Calculations on GeSSe (Cc, No. 9) (-3% axial strain in the [001] direction) with HSE06 yield a calculated band gap of 2.9 eV.
In the lab, SrTiO3 (Pm-3m) shows a band gap of 3.2 eV (298 K). With GW (G0W0 from PBE), we obtain for cubic strontium titanium trioxide (Pm3̄m, No. 221) a calculated band gap of 3.3 eV.